Relaxed structures from a DFT study of Co substituting for Si at the Σ11 (113)[1-10] symmetric tilt grain boundary in fluorite NiSi2

They can include metastable forms and reference structures, such as a clean host or a free molecule. Learned potentials proposed many of the starting structures, and made any amorphous part.

A periodic cell (1 Co, 32 Ni and 63 Si atoms, net moment 0.5 μB), relaxed in r2SCAN:
96
Lattice="10.7722 0 0 0 10.7722 0 0 0 10.7722" pbc="T T T"
Ni 10.757 0.009 0.006
Ni 2.702 2.687 0.007
Ni 5.389 5.376 0.005
Ni 8.069 8.093 0.005
Si 1.344 1.348 1.347
Si 4.216 1.345 1.345
Co 6.731 1.347 1.345
Si 9.244 1.348 1.347
Si 6.73 3.859 1.345
Si 1.344 4.034 1.345
Si 9.433 4.049 1.334
Si 1.344 6.732 1.345
Si 4.042 6.734 1.345
Si 6.729 6.734 1.344
Si 9.417 6.733 1.345
Si 1.344 9.433 1.345
Si 4.025 9.417 1.335
Si 6.73 9.608 1.345
Si 4.028 4.05 1.357
Si 9.433 9.416 1.355
Ni 2.701 0.007 2.686
Ni 10.758 2.687 2.686
Ni 2.673 5.404 2.696
Ni 8.07 5.374 2.684
Ni 0.016 8.062 2.696
Ni 5.389 8.093 2.684
Ni 5.282 2.793 2.795
Ni 8.18 10.669 2.796
Si 6.731 1.346 3.862
Si 1.344 1.347 4.033
Si 9.433 1.337 4.048
Si 4.026 1.357 4.049
Si 1.337 4.037 4.035
Si 6.72 4.05 4.048
Si 9.413 4.03 4.029
Si 1.345 6.732 4.042
Si 4.04 6.742 4.034
Si 6.73 6.733 4.031
Si 9.419 6.725 4.034
Si 1.351 9.43 4.035
Si 4.047 9.436 4.029
Si 6.738 9.416 4.048
Si 4 4.076 4.075
Si 9.463 9.388 4.077
Ni 5.389 0.008 5.374
Ni 2.672 2.697 5.402
Ni 8.071 2.687 5.374
Ni 5.379 5.404 5.401
Ni 10.769 5.386 5.383
Ni 2.692 8.081 5.384
Ni 8.08 8.062 5.402
Ni 0.015 10.768 5.402
Si 1.343 1.347 6.731
Si 4.042 1.347 6.732
Si 6.73 1.348 6.732
Si 9.418 1.347 6.732
Si 1.344 4.043 6.731
Si 4.04 4.038 6.738
Si 6.73 4.034 6.731
Si 9.42 4.038 6.725
Si 1.343 6.734 6.732
Si 4.033 6.732 6.731
Si 6.729 6.733 6.731
Si 9.427 6.733 6.731
Si 1.344 9.422 6.731
Si 4.04 9.43 6.724
Si 6.73 9.431 6.732
Si 9.419 9.43 6.739
Ni 8.07 0.007 8.089
Ni 0.016 2.698 8.06
Ni 5.39 2.688 8.089
Ni 2.691 5.385 8.079
Ni 8.081 5.404 8.061
Ni 5.379 8.061 8.06
Ni 10.768 8.082 8.079
Ni 2.672 10.769 8.061
Si 1.344 1.347 9.431
Si 4.026 1.339 9.415
Si 9.433 1.358 9.414
Si 1.351 4.037 9.429
Si 4.047 4.029 9.434
Si 6.74 4.051 9.415
Si 9.461 4.077 9.387
Si 1.344 6.733 9.42
Si 4.039 6.726 9.429
Si 6.73 6.733 9.431
Si 9.419 6.742 9.428
Si 1.335 9.43 9.429
Si 3.998 9.387 9.386
Si 6.719 9.417 9.415
Si 9.413 9.436 9.435
Si 6.73 1.345 9.602
Ni 8.179 2.795 10.668
Ni 5.278 10.669 10.667
Ni 0.014 5.404 10.766
Ni 2.671 8.062 10.767

A periodic cell (1 Co, 32 Ni and 63 Si atoms, net moment 1.1 μB), relaxed in r2SCAN:
96
Lattice="10.7722 0 0 0 10.7722 0 0 0 10.7722" pbc="T T T"
Ni 0.003 0.002 0.003
Ni 2.678 2.694 0.002
Ni 5.38 5.395 0.001
Ni 10.768 5.392 0.002
Ni 2.68 8.078 0.002
Ni 8.072 8.07 0.004
Si 4.128 1.343 1.347
Si 6.73 3.941 1.346
Si 9.408 4.027 1.346
Si 1.35 6.722 1.349
Si 4.031 6.73 1.349
Si 4.043 9.437 1.347
Si 1.343 1.347 1.35
Si 9.38 1.395 1.397
Si 1.343 4.042 1.351
Si 4.048 4.025 1.353
Si 6.726 6.729 1.35
Si 9.42 6.737 1.352
Si 1.335 9.426 1.352
Si 9.463 9.383 1.404
Si 6.677 9.465 1.396
Ni 0.011 2.703 2.708
Ni 5.336 2.735 2.741
Ni 2.688 5.386 2.696
Ni 8.075 5.393 2.696
Ni 0.028 8.044 2.713
Ni 5.368 8.063 2.707
Ni 8.13 10.712 2.737
Ni 2.677 10.77 2.696
Si 6.729 1.342 3.95
Si 1.344 1.347 4.045
Si 4.046 1.349 4.029
Si 9.406 1.344 4.03
Si 1.351 4.039 4.042
Si 4.027 4.044 4.048
Si 6.723 4.024 4.028
Si 9.413 4.034 4.039
Si 1.355 6.719 4.048
Si 4.033 6.722 4.043
Si 6.725 6.729 4.044
Si 9.421 6.728 4.044
Si 1.343 9.424 4.044
Si 4.037 9.432 4.038
Si 6.726 9.438 4.031
Si 9.442 9.404 4.051
Ni 10.768 -0.001 5.394
Ni 2.686 2.692 5.389
Ni 8.075 2.692 5.399
Ni 5.38 5.386 5.389
Ni 10.769 5.382 5.385
Ni 2.691 8.077 5.385
Ni 8.072 8.077 5.394
Ni 5.378 10.77 5.399
Si 1.349 1.345 6.724
Si 4.031 1.347 6.733
Si 6.724 1.347 6.733
Si 9.42 1.348 6.741
Si 1.355 4.045 6.721
Si 4.032 4.039 6.724
Si 6.726 4.041 6.733
Si 9.422 4.042 6.732
Si 1.352 6.722 6.724
Si 4.027 6.719 6.721
Si 6.726 6.722 6.725
Si 9.422 6.726 6.728
Si 1.347 9.423 6.728
Si 4.03 9.423 6.732
Si 6.723 9.425 6.74
Si 9.419 9.425 6.737
Ni 0.029 2.71 8.047
Ni 5.361 8.045 8.046
Ni 2.679 0 8.08
Ni 8.072 0 8.072
Ni 5.368 2.704 8.065
Ni 2.691 5.382 8.08
Ni 8.074 5.392 8.08
Ni 0.015 8.057 8.058
Si 1.336 1.35 9.428
Si 4.043 1.345 9.44
Si 9.463 1.402 9.383
Si 1.344 4.042 9.426
Si 4.038 4.034 9.435
Si 6.729 4.028 9.44
Si 9.441 4.047 9.406
Si 1.347 6.726 9.425
Si 4.031 6.729 9.427
Si 6.724 6.738 9.427
Si 9.42 6.737 9.428
Si 1.336 9.425 9.427
Si 4.024 9.404 9.405
Si 6.671 9.382 9.385
Si 9.46 9.385 9.387
Si 6.679 1.392 9.466
Ni 8.132 2.731 10.714
Ni 5.337 10.712 10.715
Co 8.1 10.745 10.748

A periodic cell (1 Co, 42 Ni and 83 Si atoms, net moment 1.5 μB), relaxed in r2SCAN with the first 21 atoms held:
126
Lattice="5.7128 -6.3158 0 5.7128 6.3158 0 0 0 23.3645" pbc="T T T"
Si 3.197 -3.366 0
Si 7.006 -3.366 0
Si 5.135 -1.866 0
Si 8.944 -1.866 0
Ni 1.745 0.496 0
Ni 5.553 0.496 0
Ni 9.362 0.496 0
Si 5.102 2.95 0
Si 7.039 4.45 0
Si 3.672 -0.09 1.33
Si 7.48 -0.09 1.33
Si 11.289 -0.09 1.33
Ni 3.865 -2.356 1.942
Ni 7.674 -2.356 1.942
Ni 5.769 3.96 1.942
Ni 3.865 -2.356 21.422
Ni 7.674 -2.356 21.422
Ni 5.769 3.96 21.422
Si 3.672 -0.09 22.034
Si 7.48 -0.09 22.034
Si 11.289 -0.09 22.034
Si 1.864 1.624 2.091
Si 5.673 1.623 2.093
Si 9.488 1.623 2.094
Si 5.743 -2.881 3.066
Si 3.837 3.437 3.063
Si 7.647 3.438 3.067
Ni 5.703 -5.23 3.366
Ni 3.785 1.083 3.353
Ni 7.602 1.083 3.356
Si 3.811 -1.191 3.869
Si 7.618 -1.189 3.868
Si 5.718 5.13 3.863
Si 1.899 0.534 4.591
Si 5.7 0.53 4.568
Si 9.515 0.538 4.579
Ni 5.719 -1.722 5.149
Ni 9.528 -1.716 5.144
Ni 1.914 -1.719 5.154
Si 5.719 -4.031 5.376
Si 3.796 2.284 5.359
Si 7.617 2.286 5.361
Si 3.82 -2.288 6.348
Si 7.628 -2.305 6.334
Si 5.719 4.038 6.321
Ni 5.701 1.714 6.538
Ni 1.913 1.712 6.58
Ni 9.526 1.722 6.561
Si 5.722 -0.552 7.126
Si 1.919 -0.543 7.134
Si 9.528 -0.537 7.12
Si 5.718 -5.122 7.845
Si 7.616 1.13 7.777
Si 3.82 1.173 7.843
Ni 7.633 -1.136 8.338
Ni 5.721 5.254 8.345
Ni 3.821 -1.088 8.363
Si 5.688 2.917 8.579
Si 3.812 -3.451 8.669
Si 7.642 -3.46 8.681
Si 1.914 -1.702 9.564
Si 5.714 -1.617 9.598
Si 9.558 -1.598 9.6
Ni 7.525 2.307 9.654
Ni 5.717 -3.981 9.815
Ni 3.897 2.338 9.796
Si 7.653 0.108 10.345
Si 0.123 0.073 10.414
Si 3.766 0.086 10.431
Si 5.8 1.825 11.26
Si 4.262 -4.426 11.664
Si 6.326 -2.808 11.683
Ni 1.953 -0.788 11.677
Ni 5.768 -0.483 11.671
Ni 9.53 -0.446 11.674
Co 1.999 1.716 11.68
Si 7.936 3.212 11.683
Si 3.426 3.474 11.693
Si 0.112 0.074 12.949
Si 3.762 0.116 12.952
Si 7.633 0.121 13.019
Ni 5.685 -3.974 13.547
Ni 3.797 2.363 13.624
Ni 7.488 2.318 13.695
Si 1.883 -1.702 13.791
Si 5.698 -1.598 13.758
Si 9.538 -1.587 13.765
Si 3.769 -3.452 14.689
Si 7.586 -3.449 14.722
Si 5.644 2.921 14.771
Ni 3.797 -1.099 15.001
Ni 7.61 -1.133 15.037
Ni 5.701 5.272 15.018
Si 5.689 -5.112 15.522
Si 3.791 1.167 15.534
Si 7.577 1.139 15.57
Si 1.897 -0.542 16.232
Si 5.695 -0.546 16.237
Si 9.505 -0.531 16.243
Ni 1.88 1.709 16.805
Ni 5.675 1.714 16.834
Ni 9.493 1.727 16.798
Si 3.799 -2.288 17.015
Si 7.611 -2.302 17.038
Si 5.701 4.037 17.03
Si 5.686 -4.029 17.991
Si 3.774 2.288 18.007
Si 7.591 2.288 18.003
Ni 1.897 -1.717 18.212
Ni 5.702 -1.718 18.216
Ni 9.516 -1.713 18.22
Si 1.882 0.533 18.784
Si 5.687 0.532 18.799
Si 9.499 0.54 18.781
Si 3.796 -1.187 19.494
Si 7.605 -1.185 19.495
Si 5.704 5.133 19.499
Ni 5.684 -5.227 20.004
Ni 3.774 1.085 20.015
Ni 7.591 1.084 20.012
Si 5.739 -2.879 20.297
Si 3.835 3.437 20.298
Si 7.644 3.437 20.294
Si 1.853 1.624 21.272
Si 5.665 1.624 21.271
Si 9.475 1.624 21.271

A periodic cell (42 Ni and 84 Si atoms), relaxed in r2SCAN with the first 21 atoms held:
126
Lattice="5.7128 -6.3158 0 5.7128 6.3158 0 0 0 23.3645" pbc="T T T"
Si 3.197 -3.366 0
Si 7.006 -3.366 0
Si 5.135 -1.866 0
Si 8.944 -1.866 0
Ni 1.745 0.496 0
Ni 5.553 0.496 0
Ni 9.362 0.496 0
Si 5.102 2.95 0
Si 7.039 4.45 0
Si 3.672 -0.09 1.33
Si 7.48 -0.09 1.33
Si 11.289 -0.09 1.33
Ni 3.865 -2.356 1.942
Ni 7.674 -2.356 1.942
Ni 5.769 3.96 1.942
Ni 3.865 -2.356 21.422
Ni 7.674 -2.356 21.422
Ni 5.769 3.96 21.422
Si 3.672 -0.09 22.034
Si 7.48 -0.09 22.034
Si 11.289 -0.09 22.034
Si 1.87 1.623 2.09
Si 5.678 1.623 2.093
Si 9.491 1.623 2.097
Si 5.747 -2.879 3.069
Si 3.84 3.434 3.061
Si 7.649 3.44 3.068
Ni 5.714 -5.23 3.368
Ni 3.795 1.079 3.351
Ni 7.604 1.086 3.362
Si 3.823 -1.192 3.87
Si 7.626 -1.188 3.865
Si 5.726 5.13 3.863
Si 1.913 0.537 4.599
Si 5.705 0.532 4.58
Si 9.524 0.539 4.578
Ni 9.538 -1.719 5.137
Ni 1.924 -1.72 5.152
Ni 5.735 -1.722 5.154
Si 5.741 -4.03 5.375
Si 3.813 2.283 5.354
Si 7.623 2.287 5.366
Si 3.834 -2.281 6.348
Si 7.646 -2.299 6.339
Si 5.727 4.031 6.318
Ni 1.943 1.715 6.594
Ni 5.705 1.716 6.558
Ni 9.543 1.731 6.553
Si 1.938 -0.543 7.125
Si 5.75 -0.548 7.127
Si 9.546 -0.526 7.097
Si 5.736 -5.124 7.843
Si 7.637 1.153 7.783
Si 3.845 1.198 7.908
Ni 7.675 -1.112 8.346
Ni 5.731 5.237 8.321
Ni 3.849 -1.077 8.357
Si 5.687 2.91 8.609
Si 7.686 -3.454 8.684
Si 3.838 -3.444 8.657
Si 1.93 -1.669 9.557
Si 5.774 -1.639 9.607
Si 9.586 -1.586 9.606
Ni 7.554 2.345 9.655
Ni 5.747 -3.965 9.795
Ni 3.936 2.347 9.951
Si 7.67 0.143 10.34
Si 3.897 0.003 10.396
Si 0.067 0.051 10.369
Si 5.961 1.835 11.351
Si 4.345 -4.371 11.656
Si 6.498 -2.878 11.684
Si 8.933 -2.639 11.703
Ni 1.953 -0.701 11.674
Ni 5.788 -0.48 11.677
Ni 9.533 -0.352 11.682
Si 2.319 1.507 11.718
Si 8.057 3.267 11.662
Si 5.759 -6.263 12.999
Si 3.893 0.023 13.012
Si 7.635 0.141 13.011
Ni 5.668 -3.956 13.565
Ni 7.385 2.345 13.601
Ni 3.751 2.361 13.553
Si 1.872 -1.677 13.785
Si 5.743 -1.632 13.755
Si 9.539 -1.578 13.781
Si 3.719 -3.462 14.658
Si 7.574 -3.442 14.736
Si 5.592 2.918 14.762
Ni 3.795 -1.111 15.008
Ni 7.626 -1.1 15.031
Ni 5.695 5.254 15.048
Si 5.674 -5.114 15.523
Si 3.771 1.174 15.508
Si 7.548 1.176 15.518
Si 1.893 -0.542 16.245
Si 5.696 -0.549 16.237
Si 9.498 -0.521 16.264
Ni 1.869 1.711 16.806
Ni 5.654 1.712 16.814
Ni 9.462 1.736 16.776
Si 3.791 -2.288 17.013
Si 7.607 -2.294 17.037
Si 5.689 4.029 17.04
Si 5.667 -4.03 17.985
Si 3.764 2.288 18.011
Si 7.57 2.286 17.996
Ni 1.89 -1.722 18.216
Ni 5.699 -1.723 18.213
Ni 9.508 -1.714 18.227
Si 1.873 0.531 18.783
Si 5.678 0.531 18.788
Si 9.485 0.545 18.769
Si 3.793 -1.19 19.494
Si 7.598 -1.186 19.499
Si 5.698 5.133 19.502
Ni 5.672 -5.226 19.997
Ni 3.769 1.081 20.015
Ni 7.581 1.085 20.006
Si 5.737 -2.879 20.295
Si 3.832 3.435 20.301
Si 7.641 3.436 20.295
Si 1.846 1.623 21.269
Si 5.661 1.623 21.27
Si 9.468 1.623 21.27

A periodic cell (1 Co, 42 Ni and 83 Si atoms, net moment 0.7 μB), relaxed in r2SCAN with the first 21 atoms held:
126
Lattice="5.7128 -6.3158 0 5.7128 6.3158 0 0 0 23.3645" pbc="T T T"
Si 3.197 -3.366 0
Si 7.006 -3.366 0
Si 5.135 -1.866 0
Si 8.944 -1.866 0
Ni 1.745 0.496 0
Ni 5.553 0.496 0
Ni 9.362 0.496 0
Si 5.102 2.95 0
Si 7.039 4.45 0
Si 3.672 -0.09 1.33
Si 7.48 -0.09 1.33
Si 11.289 -0.09 1.33
Ni 3.865 -2.356 1.942
Ni 7.674 -2.356 1.942
Ni 5.769 3.96 1.942
Ni 3.865 -2.356 21.422
Ni 7.674 -2.356 21.422
Ni 5.769 3.96 21.422
Si 3.672 -0.09 22.034
Si 7.48 -0.09 22.034
Si 11.289 -0.09 22.034
Si 1.872 1.624 2.091
Si 5.676 1.624 2.088
Si 9.49 1.624 2.092
Si 5.747 -2.882 3.06
Si 3.84 3.436 3.066
Si 7.648 3.438 3.061
Ni 7.603 1.084 3.346
Ni 5.708 -5.233 3.357
Ni 3.799 1.085 3.357
Si 3.818 -1.185 3.859
Si 7.628 -1.189 3.864
Si 5.719 5.129 3.867
Si 1.907 0.541 4.584
Si 5.712 0.527 4.567
Si 9.518 0.528 4.566
Ni 1.92 -1.712 5.143
Ni 5.734 -1.726 5.138
Ni 9.532 -1.718 5.147
Si 7.621 2.289 5.346
Si 5.732 -4.036 5.363
Si 3.814 2.286 5.364
Si 3.83 -2.281 6.303
Si 7.638 -2.295 6.346
Si 5.728 4.03 6.33
Ni 5.728 1.714 6.535
Ni 9.526 1.706 6.53
Ni 1.928 1.716 6.578
Si 1.92 -0.542 7.123
Si 5.75 -0.537 7.102
Si 9.54 -0.565 7.152
Si 5.724 -5.164 7.797
Si 7.634 1.16 7.8
Si 3.84 1.203 7.86
Ni 3.862 -1.062 8.314
Ni 7.633 -1.093 8.34
Ni 5.725 5.22 8.329
Si 3.828 -3.398 8.547
Si 5.722 2.819 8.59
Si 7.67 -3.43 8.691
Si 2.006 -1.583 9.542
Si 5.749 -1.6 9.612
Ni 5.66 -3.95 9.669
Si 9.447 -1.649 9.725
Ni 7.719 2.36 9.693
Ni 3.844 2.324 9.841
Si 5.762 -6.199 10.393
Si 3.857 0.066 10.387
Si 7.652 0.105 10.386
Co 5.808 3.947 10.55
Si 9.626 1.912 11.158
Si 6.04 -3.01 11.691
Ni 1.907 -0.516 11.692
Ni 5.763 -0.453 11.694
Ni 9.571 -0.334 11.692
Si 2.411 1.957 11.661
Si 7.698 3.39 11.742
Si 5.532 2.032 12.019
Si 5.709 -6.167 13.046
Si 3.822 0.054 12.996
Si 7.647 0.122 13.007
Ni 3.766 2.314 13.553
Ni 5.605 -3.918 13.695
Si 9.507 -1.644 13.66
Ni 7.494 2.35 13.685
Si 1.88 -1.6 13.82
Si 5.702 -1.602 13.768
Si 7.586 -3.428 14.701
Si 5.604 2.909 14.736
Si 3.716 -3.415 14.769
Ni 3.784 -1.06 15.039
Ni 7.599 -1.097 15.033
Ni 5.686 5.218 15.05
Si 3.764 1.199 15.534
Si 5.661 -5.138 15.557
Si 7.575 1.162 15.573
Si 5.693 -0.534 16.247
Si 9.491 -0.55 16.221
Si 1.874 -0.526 16.26
Ni 1.864 1.726 16.813
Ni 5.662 1.726 16.82
Ni 9.473 1.711 16.839
Si 3.791 -2.286 17.039
Si 7.599 -2.286 17.027
Si 5.692 4.035 17.049
Si 5.675 -4.023 18.008
Si 3.765 2.294 18.004
Si 7.569 2.291 18.011
Ni 1.893 -1.714 18.229
Ni 5.697 -1.712 18.224
Ni 9.502 -1.712 18.222
Si 1.874 0.539 18.789
Si 5.68 0.536 18.793
Si 9.489 0.533 18.797
Si 3.793 -1.181 19.503
Si 7.599 -1.183 19.498
Si 5.694 5.133 19.5
Ni 5.68 -5.229 20.015
Ni 3.772 1.09 20.013
Ni 7.577 1.087 20.018
Si 5.738 -2.878 20.3
Si 3.833 3.439 20.3
Si 7.642 3.437 20.304
Si 1.853 1.624 21.274
Si 5.659 1.625 21.274
Si 9.469 1.625 21.272

A periodic cell (42 Ni and 84 Si atoms), relaxed in r2SCAN with the first 21 atoms held:
126
Lattice="5.7128 -6.3158 0 5.7128 6.3158 0 0 0 23.3645" pbc="T T T"
Si 3.197 -3.366 0
Si 7.006 -3.366 0
Si 5.135 -1.866 0
Si 8.944 -1.866 0
Ni 1.745 0.496 0
Ni 5.553 0.496 0
Ni 9.362 0.496 0
Si 5.102 2.95 0
Si 7.039 4.45 0
Si 3.672 -0.09 1.33
Si 7.48 -0.09 1.33
Si 11.289 -0.09 1.33
Ni 3.865 -2.356 1.942
Ni 7.674 -2.356 1.942
Ni 5.769 3.96 1.942
Ni 3.865 -2.356 21.422
Ni 7.674 -2.356 21.422
Ni 5.769 3.96 21.422
Si 3.672 -0.09 22.034
Si 7.48 -0.09 22.034
Si 11.289 -0.09 22.034
Si 1.866 1.625 2.084
Si 5.672 1.624 2.087
Si 9.482 1.625 2.085
Si 5.742 -2.875 3.06
Si 3.836 3.438 3.054
Si 7.647 3.44 3.057
Ni 5.695 -5.23 3.339
Ni 3.785 1.085 3.346
Ni 7.598 1.087 3.346
Si 3.808 -1.183 3.861
Si 7.611 -1.182 3.859
Si 5.712 5.137 3.851
Si 1.888 0.534 4.562
Si 5.696 0.538 4.558
Si 9.511 0.538 4.558
Ni 1.912 -1.715 5.142
Ni 5.715 -1.707 5.141
Ni 9.517 -1.713 5.132
Si 5.704 -4.021 5.339
Si 3.782 2.29 5.341
Si 7.611 2.291 5.34
Si 3.818 -2.283 6.335
Si 7.617 -2.294 6.326
Si 5.711 4.06 6.285
Ni 1.878 1.714 6.526
Ni 5.691 1.732 6.523
Ni 9.527 1.724 6.52
Si 1.906 -0.532 7.115
Si 5.713 -0.532 7.115
Si 9.517 -0.53 7.105
Si 7.629 1.146 7.723
Si 5.705 -5.108 7.838
Si 3.771 1.177 7.778
Ni 3.815 -1.082 8.341
Ni 7.623 -1.104 8.33
Ni 5.707 5.266 8.325
Si 5.67 2.971 8.513
Si 3.818 -3.444 8.625
Si 7.584 -3.449 8.624
Si 1.904 -1.678 9.568
Si 5.711 -1.622 9.614
Si 9.549 -1.604 9.628
Ni 7.554 2.336 9.601
Ni 3.803 2.371 9.693
Ni 5.694 -3.955 9.794
Si 7.702 0.108 10.33
Si 0.098 0.067 10.403
Si 3.732 0.063 10.392
Si 5.704 1.672 10.591
Si 4.403 -4.432 11.685
Si 6.466 -2.865 11.683
Ni 1.946 -0.759 11.684
Ni 5.791 -0.474 11.683
Ni 9.527 -0.447 11.681
Si 8.072 3.176 11.683
Si 3.156 3.367 11.683
Si 5.704 1.671 12.776
Si 0.099 0.067 12.964
Si 3.73 0.065 12.976
Si 7.703 0.108 13.035
Ni 5.695 -3.957 13.573
Si 9.548 -1.605 13.737
Ni 3.802 2.37 13.673
Si 1.902 -1.68 13.8
Si 5.712 -1.625 13.752
Ni 7.554 2.333 13.766
Si 3.818 -3.445 14.74
Si 7.584 -3.45 14.742
Si 5.671 2.971 14.853
Ni 3.815 -1.084 15.024
Ni 7.624 -1.106 15.035
Ni 5.706 5.266 15.039
Si 5.707 -5.109 15.529
Si 7.629 1.144 15.645
Si 3.771 1.176 15.588
Si 1.906 -0.533 16.249
Si 5.714 -0.532 16.25
Si 9.517 -0.529 16.261
Ni 1.878 1.712 16.841
Ni 5.689 1.731 16.842
Ni 9.528 1.724 16.846
Si 3.817 -2.285 17.031
Si 7.617 -2.296 17.039
Si 5.71 4.059 17.08
Si 5.704 -4.021 18.026
Si 3.781 2.291 18.024
Si 7.61 2.291 18.024
Ni 1.912 -1.715 18.222
Ni 5.716 -1.708 18.222
Ni 9.517 -1.712 18.233
Si 1.888 0.533 18.805
Si 5.697 0.535 18.808
Si 9.513 0.536 18.808
Si 3.808 -1.184 19.503
Si 7.612 -1.181 19.505
Si 5.711 5.138 19.514
Ni 5.695 -5.229 20.026
Ni 3.785 1.085 20.02
Ni 7.597 1.086 20.019
Si 5.741 -2.876 20.305
Si 3.835 3.437 20.31
Si 7.647 3.439 20.307
Si 1.865 1.627 21.279
Si 5.67 1.625 21.277
Si 9.48 1.626 21.277

A periodic cell (1 Co, 42 Ni and 83 Si atoms, net moment 1.6 μB), relaxed in r2SCAN with the first 21 atoms held:
126
Lattice="5.7128 -6.3158 0 5.7128 6.3158 0 0 0 23.3645" pbc="T T T"
Si 3.197 -3.366 0
Si 7.006 -3.366 0
Si 5.135 -1.866 0
Si 8.944 -1.866 0
Ni 1.745 0.496 0
Ni 5.553 0.496 0
Ni 9.362 0.496 0
Si 5.102 2.95 0
Si 7.039 4.45 0
Si 3.672 -0.09 1.33
Si 7.48 -0.09 1.33
Si 11.289 -0.09 1.33
Ni 3.865 -2.356 1.942
Ni 7.674 -2.356 1.942
Ni 5.769 3.96 1.942
Ni 3.865 -2.356 21.422
Ni 7.674 -2.356 21.422
Ni 5.769 3.96 21.422
Si 3.672 -0.09 22.034
Si 7.48 -0.09 22.034
Si 11.289 -0.09 22.034
Si 1.858 1.625 2.091
Si 5.67 1.626 2.092
Si 9.476 1.624 2.1
Si 5.74 -2.885 3.059
Si 3.837 3.445 3.07
Si 7.648 3.429 3.056
Ni 3.781 1.091 3.344
Ni 5.688 -5.232 3.355
Ni 7.588 1.084 3.358
Si 3.811 -1.18 3.851
Si 7.618 -1.186 3.871
Si 5.713 5.129 3.871
Si 1.89 0.535 4.573
Si 5.687 0.535 4.574
Si 9.503 0.53 4.591
Ni 1.931 -1.726 5.113
Ni 5.702 -1.723 5.122
Ni 9.527 -1.702 5.15
Si 3.795 2.308 5.348
Si 5.694 -4.034 5.367
Si 7.603 2.283 5.371
Si 3.814 -2.325 6.325
Si 7.617 -2.279 6.313
Si 5.729 4.033 6.306
Ni 1.904 1.736 6.532
Ni 5.68 1.735 6.536
Ni 9.507 1.684 6.561
Si 1.958 -0.535 7.081
Si 5.698 -0.534 7.095
Si 9.539 -0.592 7.233
Si 5.728 -5.131 7.82
Si 3.803 1.127 7.792
Si 7.574 1.18 7.815
Ni 3.831 -1.152 8.323
Ni 7.542 -1.079 8.283
Ni 5.844 5.249 8.252
Si 3.764 -3.477 8.637
Si 7.615 -3.395 8.639
Si 5.599 2.964 8.67
Si 5.74 -1.653 9.597
Co 9.545 -1.674 9.592
Si 1.926 -1.645 9.593
Ni 3.72 2.182 9.732
Ni 7.519 2.333 9.733
Ni 5.654 -3.998 9.755
Si 7.804 0.03 10.333
Si 11.371 -0.032 10.323
Si 3.886 -0.002 10.359
Si 6.197 1.842 11.64
Si 4.323 3.445 11.565
Si 4.34 -4.439 11.697
Si 6.287 -2.956 11.687
Ni 1.982 -0.531 11.692
Ni 5.833 -0.527 11.685
Si 2.433 1.834 11.662
Si 8.146 3.345 11.681
Ni 9.601 -0.43 11.812
Si 0.102 0.096 13.023
Si 3.894 0.066 12.995
Si 7.683 0.105 13.027
Ni 5.647 -3.952 13.643
Ni 3.759 2.357 13.582
Ni 7.507 2.357 13.636
Si 1.905 -1.633 13.779
Si 5.737 -1.623 13.78
Si 9.544 -1.633 13.788
Si 3.747 -3.436 14.735
Si 7.591 -3.429 14.731
Si 5.649 2.902 14.752
Ni 3.807 -1.088 15.028
Ni 7.619 -1.092 15.051
Ni 5.719 5.235 15.061
Si 5.694 -5.131 15.55
Si 3.792 1.186 15.521
Si 7.595 1.179 15.544
Si 1.907 -0.534 16.257
Si 5.704 -0.539 16.253
Si 9.517 -0.531 16.253
Ni 1.889 1.721 16.816
Ni 5.685 1.717 16.82
Ni 9.492 1.722 16.823
Si 3.806 -2.287 17.033
Si 7.616 -2.29 17.043
Si 5.712 4.027 17.048
Si 5.691 -4.026 18.004
Si 3.786 2.292 18.01
Si 7.59 2.29 18.01
Ni 1.906 -1.717 18.229
Ni 5.709 -1.718 18.226
Ni 9.521 -1.714 18.226
Si 1.885 0.536 18.79
Si 5.689 0.534 18.792
Si 9.498 0.537 18.792
Si 3.803 -1.184 19.503
Si 7.61 -1.184 19.5
Si 5.708 5.133 19.502
Ni 5.685 -5.229 20.011
Ni 3.78 1.087 20.015
Ni 7.586 1.085 20.015
Si 5.74 -2.881 20.302
Si 3.836 3.436 20.302
Si 7.646 3.436 20.303
Si 1.857 1.625 21.274
Si 5.665 1.625 21.275
Si 9.474 1.625 21.273
